First-principles data

With r2SCAN+rVV10, we obtain for the reaction B-N + H2 → B-H + H-N of one molecule with one B-N bond in amorphous SiBCN with 8% H (modelled as Si28B24N54C8H10) (at one 1.44 Å bond picked for a low product, with the attacked B bonded to 2 N and 1 C, and the leaving N to 1 H and 2 B at angles of 104° and 114° to the bond, in the product) (remark: the glass is a bond-switching model) a B(attacked)–N(leaving) distance of 4.08 angstrom, a distance of the molecule's attacking hydrogen atom from the attacked boron atom of 1.20 angstrom, a H(attacking)–H(transferred) distance of 3.82 angstrom and a distance between the leaving-group nitrogen and the transferring hydrogen of 1.01 angstrom.
With r2SCAN+rVV10, we obtain for the reaction B-N + HF → B-F + H-N of one molecule with one B-N bond in sp²-hybridized amorphous BN (in the product formed at one 1.46 Å bond chosen for its low-lying saddle point, between the attacked B (bonded to 3 N) and the leaving N (bonded to 3 B, at 95° and 139° to the bond)) (remark: the glass is a bond-switching model; other bonds change too) a B(attacked)–N(leaving) distance of 2.55 angstrom, a distance between the attacked B and the F of the molecule of 1.37 angstrom, a r(F_mol···H_transferred) of 2.47 angstrom and a distance between the leaving-group nitrogen and the transferring hydrogen of 1.02 angstrom.